1. F-doped stepped Ir(211) (one dopant atom on the Ir site 4.6 Å below the surface): r2SCAN+rVV10 on rescaled rev-vdW-DF2 geometries (remark: the same calculation in rev-vdW-DF2 missed its lab check on pure metals) substitution energy (F taken from gaseous HF minus ½ H2, Ir returned to solid Ir) 4.35 eV
2. Ti in place of one Si atom in the top plane of the Si-terminated CoSi2(111) surface, Ti relaxes off the site: BEEF-vdW on rescaled rev-vdW-DF2 geometries (remark: the same calculation in rev-vdW-DF2 missed its lab check on pure metals; the thin clean slab is slightly more stable with its upper planes slid) substitution energy (Ti taken from solid Ti, Si returned to solid Si) -0.33 eV, segregation energy (from the like site 6.1 Å deep, negative if this site is favored) -0.17 eV
3. substitutional Zr at the Ir site 4.4 Å below the Al/Ir-terminated IrAl(110) surface: r2SCAN+rVV10 on rescaled rev-vdW-DF2 geometries (remark: the same calculation in rev-vdW-DF2 missed its lab check on pure metals) substitution energy (Zr taken from solid Zr, Ir returned to solid Ir) 2.49 eV
4. single substitutional Hf impurity in the surface plane of Pt(111): RPBE on rescaled rev-vdW-DF2 geometries (remark: the same calculation in rev-vdW-DF2 missed its lab check on pure metals) substitution energy (Hf taken from solid Hf, Pt returned to solid Pt) -3.74 eV, segregation energy (from the like site 4.6 Å deep, negative if this site is favored) 0.76 eV
5. one nickel atom incorporated on the silicon sublattice in the outermost plane of the silicon-terminated (10-12) face of NbSi₂, Ni relaxes off the site: RPBE on rescaled rev-vdW-DF2 geometries (remark: the same calculation in rev-vdW-DF2 missed its lab check on pure metals) substitution energy (Ni taken from ferromagnetic solid Ni, Si returned to solid Si) 1.10 eV, segregation energy (from the like site 4.1 Å deep, negative if this site is favored) -0.14 eV
6. single substitutional Zr impurity in the surface plane of Ru(0001): BEEF-vdW on rescaled rev-vdW-DF2 geometries (remark: the same calculation in rev-vdW-DF2 missed its lab check on pure metals) substitution energy (Zr taken from solid Zr, Ru returned to solid Ru) -1.48 eV, segregation energy (from the like site 4.2 Å deep, negative if this site is favored) -1.15 eV
7. single substitutional Ge impurity in the surface plane of Cu(110): BEEF-vdW on rescaled rev-vdW-DF2 geometries (remark: the same calculation in rev-vdW-DF2 missed its lab check on pure metals) substitution energy (Ge taken from solid Ge, Cu returned to solid Cu) -0.58 eV, segregation energy (from the like site 3.7 Å deep, negative if this site is favored) -0.67 eV
8. substitutional P at the Ti site 5.1 Å below the Si/Ti-terminated Ti₅Si₃(0001) surface, P relaxes off the site: rev-vdW-DF2 (remark: this method missed its lab check on pure metals) substitution energy (P taken from gaseous PH3 minus 3/2 H2, Ti returned to solid Ti) 0.78 eV
9. Mo substituting for one W atom at a depth of 3.1 Å in Si-terminated tetragonal WSi₂(112): RPBE on rescaled rev-vdW-DF2 geometries (remark: the same calculation in rev-vdW-DF2 missed its lab check on pure metals) substitution energy (Mo taken from solid Mo, W returned to solid W) -0.49 eV, segregation energy (from the like site 5.1 Å deep, negative if this site is favored) -0.01 eV
10. Ti_Ru substitutional defect in amorphous Ru₃₇Ta₃₇N₂₆, mean over sites: RPBE on r2SCAN geometries (remark: not checked against measurements; a learned potential made the glass; only 2 sites gave a value) substitution energy (against bulk Ti and bulk Ru) -0.64 eV
11. RhAl(110) slab with one Pt atom substituted at the Al site 2.2 Å below its Al/Rh-terminated surface: BEEF-vdW on rescaled rev-vdW-DF2 geometries (remark: the same calculation in rev-vdW-DF2 missed its lab check on pure metals) substitution energy (Pt taken from solid Pt, Al returned to solid Al) 2.63 eV, segregation energy (from the like site 4.3 Å deep, negative if this site is favored) 0.00 eV
12. P in place of one Rh atom 2.2 Å below the Rh(111) surface: RPBE on rescaled rev-vdW-DF2 geometries (remark: the same calculation in rev-vdW-DF2 missed its lab check on pure metals) substitution energy (P taken from gaseous PH3 minus 3/2 H2, Rh returned to solid Rh) -0.22 eV, segregation energy (from the like site 4.3 Å deep, negative if this site is favored) -0.35 eV